Calculated properties

Task: estimate the DFT-HSE06 result for the complex formed by a missing carbon atom and substitutional fluorine on the carbon site in 4H-SiC (hk configuration on the C sublattice, M = 0 μB (q = +1) and 1 μB (q = 0), metastable geometry in the 0 charge state) (remark: it has rearranged away from the named sites; from an extrapolated curve; such barriers missed their lab check, and real ones can be far lower).
Answer: classical electron trapping barrier from configuration-coordinate potential energy curves, defect charge +1 before capture 0.06 eV

Q: What does LDA + Kubo-Greenwood on PBEsol geometries give for randomly placed Pd atoms on Ru sites in RuAl (space group Pm-3m) (2.8 per 100 lattice sites, or 6% of the Ru sites, atoms at rest, averaged over directions)?
A: The electrical resistivity in the T → 0 limit is 5.9 micro-ohm cm and the specific residual resistivity of the defects ρ_0/c is 2.1 μΩ cm per % of sites.

Task: estimate the DFT-HSE06 result for a Ga vacancy near the interface of Si3N4 on the polar faces of Al0.25Ga0.75N (0.7 Å into the Al0.25Ga0.75N from interface 1, the metal face, (0001), of Al0.25Ga0.75N against Si3N4, at a site bonded to 4 N) (remark: one site in one model).
Answer: total spin magnetisation in charge state +1 0.00 Bohr magnetons and shortest N-N distance across the vacancy in charge state +1 1.28 Å

Q: What does DFT-r2SCAN give for bulk diffusion of Ag in fcc Ir (remark: this method missed its lab check)?
A: The Ag_Ir–V_Ir pair migration barrier is 2.58 eV.

Q: What does transition-state theory on r2SCAN+rVV10 with PBEsol's prefactor give for a single Pt adatom on Ti(0001) under 1.5% of biaxial compression (remark: not checked against measurements)?
A: The hopping rate per path in the easiest direction at 25 °C is 1.4e+09 s⁻¹, the hopping rate per path in the easiest direction at 100 °C is 6.1e+09 s⁻¹, the hopping rate per path in the easiest direction at 250 °C is 3.2e+10 s⁻¹ and the hopping rate per path in the easiest direction at 400 °C is 8.2e+10 s⁻¹.

Task: estimate the DFT-r2SCAN result for an O atom (bonded to 3 In; 3.96 Å from the defect) at an O vacancy (charge +2; the missing O was bonded to 4 In; nearest metals In at 2.2 Å, In at 2.2 Å, In at 2.4 Å, In at 2.4 Å and In at 3.0 Å) in amorphous InZnO_x (In/Zn = 5/1) (remark: not checked against measurements; a learned potential made the glass; without the cell's charged background, about 0.2 eV higher per unit of positive charge; with the core hole its sign may differ).
Answer: initial-state O 1s core-level binding energy shift relative to the O average in the defect-free film 0.03 eV and initial-state O 1s core-level binding energy shift relative to the same atom in the defect-free structure 0.05 eV

Task: estimate the DFT-r2SCAN result for an O atom (bonded to 4 Zn; 3.97 Å from the defect) at interstitial H (charge -1; as H on metal; nearest metals Zn at 1.7 Å, Zn at 1.8 Å, Ga at 3.0 Å, Ga at 3.1 Å and Ga at 3.1 Å) in amorphous GaZnO_x (Ga/Zn = 1/1) (remark: such values missed their lab check; a learned potential made the glass; usually not the lowest form at this charge).
Answer: ¹⁷O quadrupolar coupling constant C_Q -2.37 MHz and η_Q 0.70

Task: estimate the RPBE//r2SCAN+rVV10 result for the reaction HfH3* + F* + H2(g) → HfH4* + HF(g) at a top Hf atom (originally bonded to 6 F) on HfF4(-111) (1.78 nm² slab cell) (remark: not checked against measurements).
Answer: ligand uptake energy (negative = exothermic) 2.13 eV